First-principles data

At the r²SCANh level, tetragonal ScGa₁₁Al₄P₁₆ in I4̄2m shows a magnetization M of 0.00 Bohr magnetons per atom. At the r2SCAN level, monoclinic Sr₂GaRuO₆ in C2/m shows a magnetization M of 0.00 Bohr magnetons per atom. According to r2SCAN, MgNb2Al4 in I4/mmm has a magnetization M of 0.00 Bohr magnetons per atom. According to r2SCAN, tetragonal CeZnSbO in P4/nmm (remark: the magnetic order is undecided) has a magnetization M of 0.25 Bohr magnetons per atom. At the r2SCAN level, rhombohedral La₂C in R3̄m shows a magnetization M of 0.00 Bohr magnetons per atom. According to r²SCAN+rVV10, BaMn2O4 in Pbcm has a magnetization M of 0.00 Bohr magnetons per atom. According to r²SCANh, LuTi15O32 in P-4m2 (remark: the magnetic order is undecided) has a magnetization M of 0.02 Bohr magnetons per atom. According to vdW-DF-cx, rhombohedral Pt₃S₄ in R3̄m has a magnetization M of 0.00 Bohr magnetons per atom. According to r2SCAN, triclinic PtSc₇W₁₂O₄₈ in P1 (remark: the magnetic order is undecided) has a magnetization M of 0.01 Bohr magnetons per atom. According to r2SCAN, cubic LiCo₂Ge in Fm3̄m has a magnetization M of 0.00 Bohr magnetons per atom. At the r²SCAN+rVV10 level, Tm2InTe in P4/mmm (remark: 4f moments left out) shows a magnetization M of 0.00 Bohr magnetons per atom. According to r2SCAN, Ba8Ta7MoO16N8 in P4mm has a magnetization M of 0.00 Bohr magnetons per atom. At the r2SCAN level, monoclinic La₅Si₃ in C2/m (remark: the magnetic order is undecided) shows a magnetization M of 0.08 Bohr magnetons per atom. According to r2SCAN, hexagonal ThPdSi in P6₃mc has a magnetization M of 0.00 Bohr magnetons per atom. According to r²SCAN+rVV10, hexagonal CaHgPb in P6₃/mmc has a magnetization M of 0.00 Bohr magnetons per atom. According to r2SCAN, AlSbO4 in Pbcn has a magnetization M of 0.00 Bohr magnetons per atom. At the r2SCAN level, rhombohedral Sc₃PdCu₈ in R3̄m shows a magnetization M of 0.00 Bohr magnetons per atom. At the r²SCAN+rVV10 level, monoclinic CaSbS₂Br in C2/m shows a magnetization M of 0.00 Bohr magnetons per atom. According to r²SCAN+rVV10, LiSnTe2 in C2/c has a magnetization M of 0.00 Bohr magnetons per atom. According to r2SCAN, orthorhombic Cu₂SnTe₃ in Imm2 has a magnetization M of 0.00 Bohr magnetons per atom. According to HSE06, rhombohedral BaCo₄O₈ in R3̄m has a magnetization M of 0.00 Bohr magnetons per atom. According to r²SCAN+rVV10, beta-V₂O₅ has a magnetization M of 0.00 Bohr magnetons per atom. According to r2SCAN, monoclinic Pd₂GaTe in P2₁/c has a magnetization M of 0.00 Bohr magnetons per atom. According to r2SCAN, antiperovskite Ce₃AlN (remark: the magnetic order is undecided) has a magnetization M of 0.00 Bohr magnetons per atom.